1. cubic Al₂Pt (space group Fm3̄m, no. 225), platinum-on-aluminum antisite (PtAl): r2SCAN relaxation volume in a 192-site supercell 0.7 Å^3, distance from the point-defect atom to the closest platinum atom 2.66 angstrom, QTAIM charge of the Pt defect atom -0.80 e
2. a vacancy of Se in free-standing monolayer 1T-PtSe2: rev-vdW-DF2 (remark: such values missed their lab check) donor level (1+/0) above E_v -0.02 eV, donor level (1+/0) below E_c 1.33 eV, Fermi-level position of the +1/0 charge-state transition, with the vacuum level as zero -5.88 eV, acceptor level (0/1-) above E_v 1.40 eV, acceptor level (0/1-) below E_c -0.10 eV, Fermi-level position of the 0/-1 charge-state transition, with the vacuum level as zero -4.46 eV
3. orthorhombic InHg₁₀Ba₃ (space group Immm, no. 71), r2SCAN-relaxed structure, a < b < c: HSE06 + Boltzmann transport with a constant mean free path (remark: the same calculation in r2SCAN missed its lab check) Hall carrier density at 295 K from the absolute value of the average Hall coefficient 10.8 ×10²² cm⁻³, μ_H(295 K) per nm of mean free path 0.213 cm² V⁻¹ s⁻¹
4. β-Si₃N₄, manganese at the silicon position (MnSi), charge -2, spin 5/2, about Cs symmetry, nucleus: Si with 4 N at 1.65 to 1.76 Å, 3.04 Å from the atom with the most spin, mean of 2 alike: DD-PBE0 on HSE06 geometries ∫(ρ↑ − ρ↓) dV over the atom's Voronoi cell 0.014 electrons
5. GaP (space group F-43m), Mn on Ga's site at the P core of the 30° Shockley partial, Burgers vector 1/6⟨112⟩, line along ⟨110⟩, glide plane (111), core structure: glide set, with its core atoms paired along the line, one defect per 15.4 Å of line: r2SCAN (remark: this method missed its lab check in Si; includes the potential of a charged line, which depends on the cell) E_b to the dislocation (E_b > 0 attractive), E_F − E_VBM = 0.29 eV 0.74 eV, E_b to the dislocation (E_b > 0 attractive), E_F − E_VBM = 1 eV 0.61 eV
6. amorphous In-Zn oxide (In:Zn = 1:3), O atom (bonded to 1 In and 3 Zn; 3.30 Å from the defect) at interstitial H (charge -1; as a hydroxyl; nearest metals Zn at 2.4 Å, Zn at 2.4 Å, In at 2.5 Å, In at 2.6 Å and Zn at 3.4 Å): r2SCAN (remark: such values missed their lab check; a learned potential made the glass; it may ionize in a larger cell; metals trap two of the electrons, and in HSE06 such forms are almost never as stable as charge +1; the sign means little, as η is near 1) ¹⁷O quadrupolar coupling constant C_Q 1.57 MHz, quadrupolar asymmetry 0.95
7. reaction of adsorbed NbCl₅ with adsorbed Si to form adsorbed NbCl₄ and adsorbed SiCl on the Si-terminated (101̄2) facet of NbSi₂: harmonic transition-state theory on r2SCAN+rVV10//rev-vdW-DF2 (remark: the same calculation in rev-vdW-DF2 missed its lab check on barriers; the saddle has no imaginary mode on a rigid slab) log10(k_f/s⁻¹) at 200 °C, per site at unit coverages 1.1, log10(k_f/s⁻¹) at 300 °C, per site at unit coverages 3.1, log10(k_f/s⁻¹) at 400 °C, per site at unit coverages 4.4, log10 of the reverse rate constant in s⁻¹ at 300 °C, per site at unit coverages -3.4
8. amorphous mixed oxide of indium, gallium and zinc in the atomic proportions 1:2:1, Ga atom (bonded to 5 O; to 6 O without the defect; 2.11 Å from the defect) at an O vacancy (charge +2; the missing O was bonded to 1 In and 2 Ga; nearest metals Ga at 2.1 Å, In at 2.4 Å, Ga at 2.5 Å, Ga at 3.2 Å and Ga at 3.4 Å): r2SCAN (remark: such values missed their lab check; a learned potential made the glass) quadrupole interaction constant C_Q of the ⁷¹Ga nucleus -22.5 MHz, quadrupolar asymmetry 0.07
9. diamond cubic Si, substitutional sulfur atom neighboring a substitutional sulfur atom (SSi–SSi), charge +2, atom: Si with 1 S at 2.29 Å and 3 Si at 2.33 to 2.37 Å, 2.3 Å from the defect: PBEsol ΔSCF on r2SCAN geometries (remark: such values missed their lab check; one k-point can split like atoms by about 0.3 eV; the frozen core may make Si's shifts 10 to 20% too large) Si 2p core-level binding energy shift from the defect-free crystal 1.27 eV
10. sapphire (Al₂O₃), missing aluminum atom neighboring fluorine at the oxygen position (VAl–FO), charge 0, spin 1, about C1 symmetry, nucleus: Al with 6 O at 1.82 to 1.98 Å, 1.93 Å from the atom with the most spin: DD-PBE0 on HSE06 geometries ²⁷Al nuclear quadrupole coupling constant (NQCC) 3.20 MHz, ∫(ρ↑ − ρ↓) dV over the atom's Voronoi cell -0.007 electrons
11. product complex of the gas-phase ligand exchange Ir(acac)(CO)2 + AlI3 → IrI(CO)2 + Al(acac)I2, singlet; acac: acetylacetonate: PW6B95-D3(BJ)//ωB97X-D3(BJ) (remark: not checked against measurements) enthalpy at 298 K with respect to the infinitely separated reactants -197.6 kJ/mol
12. rutile TiO₂ (space group P4₂/mnm, no. 136), interstitial argon atom (Arᵢ), μ_i = μ_i(pure element) for every species: HSE06 (remark: a lower state may be missing; not checked against measurements) charge-state 0 formation energy (E_F at the VB maximum) 6.95 eV
13. Ni surface vacancy on Ni/Si-terminated L1_2-Ni₃Si(111), ideal bulk termination: PBEsol (remark: not checked against measurements) effective formation energy for the stoichiometric composition of the bulk at 300 °C, relative to that bulk 0.96 eV
14. rhombohedral Zn₁₇La₂ (space group R3̄m, no. 166): r2SCAN a (hexagonal axes) 9.020 angstrom, lattice parameter c (hexagonal setting) 13.169 angstrom
15. the gas-phase reaction TeH(NEtMe) → TeH + NEtMe: a collision-limit estimate on CCSD(T)//PBE0-D3(BJ) (remark: not checked against measurements; spin-orbit coupling is treated only roughly) common logarithm of an upper bound on the high-pressure-limit rate constant in s⁻¹ at 200 °C -0.8, common logarithm of an upper bound on the high-pressure-limit rate constant in s⁻¹ at 300 °C 2.4, common logarithm of an upper bound on the high-pressure-limit rate constant in s⁻¹ at 400 °C 4.7
16. exchange reaction ScCl₃(g) + AlH₃(g) → ScHCl₂(g) + AlH₂Cl(g): ωB97M-V//ωB97X-D3(BJ) (remark: not checked against measurements) Δ_rH(298 K) 51.3 kJ/mol, free enthalpy of reaction Δ_rG at 100 °C and 1 bar 41.6 kJ/mol, free enthalpy of reaction Δ_rG at 200 °C and 1 bar 38.5 kJ/mol, free enthalpy of reaction Δ_rG at 300 °C and 1 bar 35.2 kJ/mol, free enthalpy of reaction Δ_rG at 400 °C and 1 bar 31.9 kJ/mol